DFT results

Cd2SSe (space group I-42d)
functional: N12
average volume per atom: 27 Å^3/atom

cubic Laves phase CaRh2
functional: DFT (PBEsol)
average volume per atom: 17 Å^3/atom

GaInLu4N6 (space group P2/m, No. 10)
functional: hybrid DFT (HSE06)
average volume per atom: 13 Å^3/atom

Ti4CN (space group Cmmm)
functional: DFT (PBEsol)
average volume per atom: 12 Å^3/atom

Li4MgN2 (space group R-3m, No. 166)
functional: DFT (LDA)
average volume per atom: 10 Å^3/atom

Al4GeO8 (space group C2/m, No. 12)
functional: DFT (PBEsol)
average volume per atom: 10 Å^3/atom

BiLiOSe (space group P4/nmm, No. 129)
functional: SevenNet-l3i5+D3(BJ) (machine-learned potential)
average volume per atom: 17 Å^3/atom

GeRu2SiY2 (space group P4mm, No. 99), at a pressure of 4 GPa
functional: hybrid DFT (HSE06)
average volume per atom: 19 Å^3/atom